First-principles data

Formula & Space group & Theory & Result \\
\hline
Fe$_5$W$_3$ & P4/mmm, #123 & DFT-HSE06 & elastic constant C13 147.1 GPa; elastic constant C33 309.3 GPa; elastic constant C44 82.69 GPa; largest spin moment on one atom 2.923 μB; Poisson's ratio (Hill average) 0.309; longitudinal speed of sound in a polycrystal 5.037 km/s \\
ordered Ba$_{0.5}$Sr$_{0.5}$ & Pmmn, #59 & DFT-PBEsol & density of states within about 0.2 eV of the Fermi level 1.475 states/eV per atom; mean Fermi velocity 2.043 10⁵ m/s; Drude plasma energy (mean over directions) 1.786 eV; resistivity times mean free path, ρλ (mean over directions) 36.22 10⁻¹⁶ Ω m² \\